## HCO on Ru(10-15) with 2.4 Me-amd nm⁻² preadsorbed, 1.69 nm² cell, Me-amd: N,N'-dimethylacetamidinate
rev-vdW-DF2 results
remark: this method missed its lab check on clean surfaces; an adsorbed state may be short-lived; the clean surface's cell may differ in width
change in adsorption energy from the clean surface (positive if weaker): 0.19 eV

## CH3O* on Ir(111) with C5H5 preadsorbed at 1.9 nm⁻², supercell area of 1.61 nm²
RPBE//rev-vdW-DF2 results
remark: the same calculation in rev-vdW-DF2 missed its lab check on clean surfaces; the layer has a lower arrangement that the search missed; the clean surface's cell may differ in width
change in adsorption energy from the clean surface (positive if weaker): 0.04 eV

## AlH(CH3) adsorbed on the Al/Rh-terminated (110) surface of RhAl precovered with Al at 15.8 nm⁻², supercell area of 1.01 nm²
optB88-vdW//rev-vdW-DF2 results
remark: the same calculation in rev-vdW-DF2 missed its lab check on clean surfaces; the surface itself rearranges; an adsorbed state may be short-lived; a bond is so stretched that an adsorbate may be little more than its pieces; the clean surface was searched harder than the layer
change in adsorption energy from the clean surface (positive if weaker): 1.28 eV

## NH2 adsorbed on (321)-oriented Mo precovered with ethylbenzene at 1.2 × 10¹⁴ molecules/cm², 1.67 nm² cell, PhEt: ethylbenzene
optB88-vdW//rev-vdW-DF2 results
remark: the same calculation in rev-vdW-DF2 missed its lab check on clean surfaces; the clean surface's cell may differ in width
change in adsorption energy from the clean surface (positive if weaker): 0.03 eV